C8H16N4S2 [P-1] | r2SCAN+rVV10 | per-atom electron population of the occupied S(3p) states: 4.4 | sulfur 3p band centre (filled states only, valence band top at zero): -1.85 eV
LaMgPt2Ga [I-4m2] | r2SCAN meta-GGA | per-atom electron population of the occupied La(5d) states: 2.0 | lanthanum 5d band centre (filled states only, Fermi level at zero): -2.93 eV | per-atom electron population of the occupied La(4f) states: 0.2 | lanthanum 4f band centre (filled states only, Fermi level at zero): -2.38 eV | per-atom electron population of the occupied Pt(5d) states: 9.1 | platinum 5d band centre (filled states only, Fermi level at zero): -3.56 eV
ZrSnO3 [R-3] | r2SCAN+rVV10 | per-atom electron population of the occupied O(2p) states: 4.9 | oxygen 2p band centre (filled states only, valence band top at zero): -3.82 eV
AgZn2In [Cm] | r2SCAN meta-GGA | per-atom electron population of the occupied In(5p) states: 3.0 | indium 5p band centre (filled states only, Fermi level at zero): -3.44 eV